| Compound | Symmetry | Functional | Remark | RPBE energy barrier for O2 dissociation from the molecularly adsorbed state [eV] | RPBE transition-state energy for O2 dissociation [eV] |
|---|---|---|---|---|---|
| (111) CoPt2Zn surface | P4/mmm | RPBE | on (111), next to Co and Pt | 0.15 | -0.67 |